Calculated properties

With r²SCAN+rVV10, we obtain for a single Na atom adsorbed on Ir(100) (remark: this method missed its lab check on metal adatoms) an adsorption energy from the free atom (negative if bound) of -3.218 eV.
With PBEsol (partly with r²SCAN force constants) + T-matrix, we obtain for the point defect Mg_i in AlN (net charge +2 e) (remark: not checked against measurements; the defect's scattering is probably a little low; a charged defect's resonance can depend on the cell's size) a lowest resonant phonon-scattering frequency (sharp or broad, from the scattering phase shifts) of 5.5 THz.
With r²SCAN + defect scattering theory, we obtain for the (Va_Al–N_i) defect complex in TiAl3 [#139] (empty 2b Al site, TiAl3-type (D0_22) structure) (remark: not checked against measurements) a residual resistivity in the dilute limit (averaged over directions) of 16.1 μΩ cm per at.%, a residual resistivity in the dilute limit (along a) of 12.6 μΩ cm per at.% and a residual resistivity in the dilute limit (along c) of 23.2 μΩ cm per at.%.
With PBEsol ΔSCF on r²SCAN+rVV10 geometries, we obtain for an N atom (bonded to 2 C and Zr) of intact adsorbed Zr(NMe2)4 on clean (001) face of TiSi2 in the C54 structure (adsorption density 0.64 nm⁻²) (remark: not checked against measurements; the thin slab distorts; the surface is metastable, as it has a lower form; a bond of the surface opens; the hole is probably overscreened in this small cell; a charge-transfer final state, so the main line may lie higher) a core-level N 1s binding-energy shift (relative to N bonded to 2 C and Zr in gaseous Zr(NMe2)4, after adding the adsorbate-free surface's work function) of -0.80 eV.
Calculations on Re_Pt at the (111) CTB in Pt [#225] with r2SCAN (remark: not checked against measurements; the reference site may not be converged) yield a segregation energy (on the site nearest the fault plane, negative if bound) of -0.071 eV.
Calculations on a surface O atom (bonded to H, and to Zr of the adsorbate; accepting an H bond from O, donating an H bond to O; 1.5 Å below the adsorbate-free surface's top heavy atom) beside the adsorbed product of the step O-H* + O-Zr(NMe2)3* → (O)2Zr(NMe2)2* + HNMe2 (earlier: Zr(NMe2)4 binds at O-H and loses NMe2 as HNMe2) on InGaZnO4 (amorphous, 6.9 surface OH per nm²) (adsorption density 0.86 nm⁻²) with r²SCAN+rVV10 (remark: one small patch, and a learned potential made the glass; the surface is metastable, as it has a lower form; the product may have lower forms) yield a bond length O-H of 0.97 Å, a bond length O-Zr (to the adsorbate) of 2.03 Å, a hydrogen-bond length from H to its acceptor (donated to O) of 1.88 Å and a hydrogen-bond length from H to its acceptor (accepted from O) of 1.91 Å.
Calculations on the reaction Cd* + 2 F* + 2 HNMe2(g) → Cd vacancy + Cd(NMe2)2(g) + 2 HF(g) at a top Cd atom (originally bonded to 7 F) on CdF2(111) surface (1.50 nm² supercell) with r²SCAN+rVV10 (remark: this method missed its lab check on which materials etch) yield an overall reaction energy per atom removed of 6.11 eV.
With rev-vdW-DF2, we obtain for an ordered monolayer of the phosphonic acid C6H2F5O3P (R-PO(OH)2 → RPO3H* + ½ H2, R = pentafluorophenyl) on bare (111)-oriented gold surface (remark: not checked against measurements; without the herringbone reconstruction; a small difference, which magnifies errors) a reaction energy per added molecule (on going from 2.75 to 3.43 per nm², negative if favourable) of -1.2 eV and a reaction energy per added molecule (on going from 3.43 to 3.92 per nm², negative if favourable) of -1.2 eV.
Calculations on the (Ge_Si–B_Si) defect complex in low quartz (SiO2) (net magnetization 2 μB (q = +1), 1 μB (q = 0), metastable geometry for q = 0) with DD-r²SCAN yield a mass-weighted displacement ΔQ between the charge states (+1/0) of 4.84 amu^½ Å and a largest displacement of an atom between the charge states (+1/0) of 0.70 Å.
With RPBE on rescaled r²SCAN geometries, we obtain for a substrate-free layer, 1.83 nm thick, parallel to the (001) plane of ZrSi2 [#63] (10-layer slab) (remark: this method missed its lab check on elements' work functions) a work function of 4.20 eV.
Calculations on Li diffusing by the vacancy mechanism in VN [#187] (V-site substitutional–vacancy pair, vacancy also on the V site) with PBEsol on r²SCAN geometries (remark: not checked against measurements; a structure wasn't relaxed in its final electronic state) yield a solute-vacancy binding energy (positive if they attract) of 0.41 eV.
With LAK on r²SCAN geometries, we obtain for an In atom (bonded to 5 O; 3.80 Å from the defect) at interstitial H (charge -1; as H on metal; nearest metals Zn at 1.8 Å, In at 2.0 Å, In at 3.3 Å, In at 3.3 Å and In at 3.4 Å) in non-crystalline In-Zn oxide of metal composition In:Zn = 5:1 (remark: such values missed their lab check, which had only other elements; a learned potential made the glass; usually not the lowest form at this charge) a quadrupole coupling C_Q of ¹¹⁵In of -166 MHz.
With r²SCAN+rVV10, we obtain for the reaction Se-Se + HBr → Se-Br + H-Se of one molecule with one Se-Se bond in amorphous GeSe2 (at one 2.36 Å bond picked as typical, with the attacked Se bonded to 1 Ge and 1 Se, and the leaving Se to 1 Se and 1 Ge at an angle of 101° to the bond, at the transition state) (remark: a learned potential made the glass; other bonds change too) a Bader charge of the attacked Se of -0.12 e, a Bader charge of the leaving Se of -0.27 e, a Bader charge of the molecule's Br of -0.51 e and a Bader charge of the transferred H of 0.08 e.
Calculations on the ligand transfer F* + Al(C2H5)3 → C2H5* + AlF(C2H5)2, which hands C2H5 to a top Al atom (originally bonded to 5 F) on (01-12) surface of α-AlF3 at its pentacoordinate site (1.92 nm² supercell) with r²SCAN+rVV10 (remark: not checked against measurements; the product has a lower form) yield a reaction energy (from the most strongly bound state found to the separated products) of 3.50 eV.
With HSE06, we obtain for the (Va_Si–Ge_Si) defect complex in 3C-SiC (minimum-energy geometry along the jump path) (remark: a rival form or path lies close; not checked against measurements) a lowest principal value of the elastic dipole (positive if it expands the crystal) (charge -1, Fermi level at the valence band top) of 7.9 eV, a middle principal value of the elastic dipole (positive if it expands the crystal) (charge -1, Fermi level at the valence band top) of 8.0 eV and a highest principal value of the elastic dipole (positive if it expands the crystal) (charge -1, Fermi level at the valence band top) of 8.0 eV.
Calculations on a surface O atom (bonded to 3 Hf; 3.3 Å below the adsorbate-free surface's top heavy atom; one of 2 alike) beside intact adsorbed SiMe3(OMe) on fluorinated m-HfO2(-111) slab with 18.3 F atoms per nm² of surface (adsorption density 0.76 nm⁻²) with PBEsol ΔSCF on r²SCAN+rVV10 geometries (remark: its lab check passed, but had no case like this; the surface is metastable, as it has a lower form; a bond of the surface opens) yield a core-level O 1s binding energy (from the vacuum level of the adsorbate-free surface, calibrated to one measured line) of 537.40 eV and a core-level O 1s binding-energy shift (relative to the substrate's own line) of -0.43 eV.
With r²SCAN+rVV10, we obtain for a single Ag adatom at an A step (with a square microfacet) of Os(0001) an energy at the step's foot relative to the terrace of -0.766 eV.
Calculations on heavily C-doped InN (P6₃mc) at a doping level of 8.9×10²⁰ cm⁻³ (2.78% of In replaced) (neutral dopant superlattice, lattice fixed at the undoped r2SCAN value, C_s site, without SOC) with r2SCAN (remark: not checked against measurements) yield a shift of the valence band edge on doping (aligned at the host's cores) of -0.035 eV, a spectral weight kept by the valence band edge of 74 % and a share of the valence band edge on C of 0.1 %.
With ωB97M-V/SMD//B3LYP-D4, we obtain for the aqueous cleavage of the Si-O bond of Si(NH2)3-OSiH3 (a cluster model of silicon oxynitride) by HO2⁻ (keeping its O-O bond) (associative alternative to the lowest reaction path identified, at 1 M etchant with 3 more explicit waters) (remark: this method missed its lab check) a Gibbs energy barrier at 25 °C (largest rise from the reactants or any minimum reached first) of 57.7 kJ/mol.
With ωB97X-D3(BJ), we obtain for the gas-phase abstraction Ir(acac)3 + OH → Ir(CH3C(O)CHC(CH2)O)(acac)2 + H2O (acac: acetylacetonate) a Hirshfeld charge on the Ir in the first product of 0.37 e, a O-H distance (new bond in the second product) of 0.96 Å, a O-H Mayer bond order (new bond in the second product) of 1.00 and a Hirshfeld charge on the O in the second product of -0.33 e.
Calculations on a single interstitial Ir atom in a-HfAl2O5 (charge state +2, E_F at midgap, averaged over the lowest-energy site of each cell) with HSE06 on r²SCAN geometries (remark: not checked against measurements; a learned potential made the glass; the glass settled further in some cells) yield a solution energy (against a free Ir atom) of -3.68 eV.
Calculations on a substrate-free layer, 0.76 nm thick, parallel to the (10-10) plane of Ti [#194] (6 atomic layers, both surfaces Ti-terminated and cleaved 0.85 Å above the next layer, T = 300 K, transport along [1-210]) with r2SCAN (remark: not checked against measurements; a lower magnetic state may have been missed; the relaxation wasn't fully converged; magnetic here, unlike the bulk, perhaps spuriously; functionals differ widely on its moments) yield a ballistic conductance per width (Fermi level shifted by -0.2 eV) of 6.47 G₀/nm, a ballistic conductance per width (Fermi level shifted by -0.1 eV) of 5.57 G₀/nm, a ballistic conductance per width (Fermi level shifted by +0.1 eV) of 5.34 G₀/nm and a ballistic conductance per width (Fermi level shifted by +0.2 eV) of 7.08 G₀/nm.
With r2SCAN, we obtain for a Zn atom (bonded to 4 O; 2.20 Å from the defect) at an O vacancy holding one H (charge +1; as H on metal; the missing O was bonded to 2 In and 2 Zn; nearest metals Zn at 2.2 Å, Zn at 2.3 Å, In at 2.3 Å, In at 2.6 Å and In at 3.0 Å) in amorphous In-Zn oxide (In:Zn = 2:1) (remark: such values missed their lab check; a learned potential made the glass) a quadrupole coupling C_Q of ⁶⁷Zn of 25.1 MHz and a field-gradient asymmetry η of 0.76.
Calculations on the Be–vacancy pair moving on the Al sublattice in theta-Al2O3 (path: the lowest for long-range travel along one line, charge -4) with PBEsol (remark: the pair may not be bound; a rival form or path lies close; not checked against measurements) yield a migration volume (positive if pressure raises the barrier) of 4.0 Å³, a slope of the migration barrier with tensile biaxial strain in the (001) plane of -209 meV/% and a slope of the migration barrier with tensile strain under uniaxial stress along [100] of 69 meV/%.
With r²SCAN+rVV10, we obtain for one Ne atom on free-standing monolayer h-BN with a 16-atom hole (four rings, fused as in pyrene) whose 10 rim atoms each carry one H (the relaxed defect's two sides differ, and one is called the upper, in its physisorption well on the way in from above) a height above the sheet's mid-plane of -0.19 Å, a lateral distance from the defect's centre of 1.00 Å, a Bader charge of Ne of -0.01 e, a shortest distance from the guest Ne to the sheet's H of 2.67 Å, a largest displacement of an atom of the sheet of 0.04 Å and a net spin moment of 0.00 μB.
Calculations on the surface reaction CH2NCH_ads → CH2_ads + HCN_ads on Ni2Al3(10-11), Al termination with optB88-vdW//rev-vdW-DF2 (remark: the same calculation in rev-vdW-DF2 missed its lab check) yield an activation barrier from the adsorbed reactant of 0.96 eV.
With optB88-vdW//rev-vdW-DF2, we obtain for Pt(CO) adsorbed on silicon-terminated PtSi(011) (lattice axes b < a < c) with a precoverage of 5.1 Cl per nm² (supercell area of 1.58 nm²) (remark: the same calculation in rev-vdW-DF2 missed its lab check on clean surfaces; the surface itself rearranges) a formation energy (against Pt(s), CH4(g), H2O(g) and H2(g)) of 1.71 eV and a change in adsorption energy from the clean surface (positive if weaker) of 0.59 eV.
With LAK ΔSCF on r²SCAN geometries, we obtain for an O atom (bonded to 1 Si at 1.65 Å, 2 Hf at 2.35 to 2.54 Å and 1 Zr at 2.40 Å; bonded to the added Si; 4.1 Å into the orthorhombic Hf0.5Zr0.5O2 from the electrode's outer plane that the polarization points towards) at Si on Zr's site (3.5 Å into the orthorhombic Hf0.5Zr0.5O2 from the electrode's outer plane that the polarization points towards) in a stack of orthorhombic Hf0.5Zr0.5O2 capacitor with W(001) electrodes and 6.0 excess oxygen atoms per nm² (remark: atoms' shifts narrowly missed their lab check; one small model of the interface; the stack has a lower, rebuilt form; atoms move off their sites) a core-level O 1s binding-energy shift (relative to the same atom without the defect) of 1.61 eV.
Calculations on SiCl4_ad on the Si termination of tetragonal WSi2(112) already bearing W adatoms at an areal density of 18.5 nm⁻² (supercell area of 1.24 nm²) with rev-vdW-DF2 (remark: an adsorbed state may be short-lived; it may split as it lands; the layer is metastable) yield a net Bader charge on the adsorbate of -0.25 e, a work function change on adsorption of -0.59 eV and a highest harmonic wavenumber of the adsorbate of 582 cm-1.
With r²SCAN ΔSCF on r²SCAN+rVV10 geometries, we obtain for a Cl atom (in Cl4Si2; bonded to Si, and to Cu of the surface) of reacted Si2Cl6 (split into Cl4Si2 (on Cu and O) and 2 × Cl (on Cu)) on bare Cu2O(111) (coverage 0.81 per nm²) (remark: not checked against measurements; another termination may be more stable; the surface is metastable, as it has a lower form; other products may be lower) a core-level Cl 2p3/2 binding-energy shift (relative to Cl bonded to Si in gaseous Si2Cl6) of -1.35 eV, an initial-state part of the Cl 2p3/2 shift (relative to Cl bonded to Si in gaseous Si2Cl6) of 0.53 eV and a final-state (screening) part of the Cl 2p3/2 shift (relative to Cl bonded to Si in gaseous Si2Cl6) of -1.88 eV.
Calculations on boundary diffusion of Mn in hcp Ru along the (10-12)[1-210] symmetric tilt boundary with r2SCAN (remark: this method missed its lab check) yield an energy of the substitutional Mn above the most stable state of Mn there of 0.00 eV, an energy of the pair of substitutional Mn and a vacancy on Ru sites above the most stable state of Mn there of 1.47 eV and an energy of the Mn interstitial or interstitialcy above the most stable state of Mn there of 3.30 eV.
With RPBE//rev-vdW-DF2, we obtain for adsorbed SiH3CH3 on CoSi(100) (mixed Co/Si termination, PF3 precoverage 4.3 nm⁻²) (supercell area of 1.17 nm²) (remark: the same calculation in rev-vdW-DF2 missed its lab check on clean surfaces; it may split as it lands) a change in adsorption energy from the clean surface (positive if weaker) of 0.49 eV.